Computed values

[r²SCAN+rVV10] slab model of the monoclinic Hf0.5Zr0.5O2 (010) surface (P21/c, free-standing, 6 cation layers), Hf planes alternating with Zr planes, H2O coverage: 2 per 27 Å² cell on each face (remark: not checked against measurements): mean cation Bader charge in cation layer 1 (counted from the surface, mean of both faces) = 2.69 e, mean cation Bader charge in cation layer 2 (counted from the surface, mean of both faces) = 2.66 e, mean cation Bader charge in cation layer 3 (counted from the surface, mean of both faces) = 2.66 e
[r²SCAN+rVV10] a free-standing (112) film of 8 cation layers cut from tetragonal (P42/nmc) HfO2, indexed on a 3.6 × 3.6 × 5.2 Å cell, at +3% biaxial strain, bare (remark: not checked against measurements; the film left that phase as it relaxed, and what it became depends on the search): mean cation Bader charge in cation layer 1 (counted from the surface, mean of both faces) = 2.56 e, mean cation Bader charge in cation layer 2 (counted from the surface, mean of both faces) = 2.64 e, mean cation Bader charge in cation layer 3 (counted from the surface, mean of both faces) = 2.66 e, mean cation Bader charge in cation layer 4 (counted from the surface, mean of both faces) = 2.67 e
[r²SCAN+rVV10] a free-standing (100) film of 6 cation layers cut from polar orthorhombic (Pca21) ZrO2, polar axis c, with 1 × (O replaced by 2 Cl) on each face per 26 Å² cell (remark: not checked against measurements): mean cation Bader charge in cation layer 1 (counted from the surface, mean of both faces) = 2.58 e, mean cation Bader charge in cation layer 2 (counted from the surface, mean of both faces) = 2.67 e, mean cation Bader charge in cation layer 3 (counted from the surface, mean of both faces) = 2.68 e